crystal  space group  system  method  remark  result
barium bismuth tantalum oxide Ba2BiTaO6  R-3  +2% uniaxial strain along [1-100], other dimensions held  MACE-MPA-0 (machine-learned potential)  doubtful: the cells may differ in a second way, such as a distortion that only some of them made, so their differences needn't come from the stated change  ΔE vs. the undeformed cell 3.836 meV per atom; σ (uniaxial, tension positive) 3.801 GPa
ordered InSe0.75S0.25  P3m1  -  PBE+D3(BJ)  -  minimum optical phonon frequency ω_min at the Γ point (imaginary modes negative) 18.57 1/cm
ordered In0.4Ga0.2Al0.4As  R3m  -3% biaxial strain in the (11-20) plane, other dimensions held  DFT (PBEsol)  -  calculated direct band gap 0.357 eV
ordered InP0.5Sb0.5  P3m1  -  SevenNet-l3i5 (machine-learned potential)  -  C44 16.43 GPa; VRH Poisson's ratio 0.311; empirical Vickers hardness estimate 2.801 GPa; speed of sound (longitudinal, polycrystalline) 3.673 km/s; transverse sound velocity v_t of the polycrystalline aggregate 1.923 km/s; θ_D from elastic constants 202.5 K
LiNbO3-type ZnGeO3  R3c  -2% biaxial strain in the (0001) plane  DFT (PBEsol)  -  out-of-plane strain ε_⊥ for the (0001) orientation 1.615 %
Pt5Te4  P21/c  -  r2SCAN meta-GGA  -  formation energy from the elements -0.35 eV/atom
SnPbSeTe  P4/mmm  -1.5% uniaxial strain along [001]  PET-OMAD-S (machine-learned potential)  -  volume per atom 29.7 A^3/atom
selenium (Se)  P3121  -  DFT-LDA  -  electron effective mass 0.09 mₑ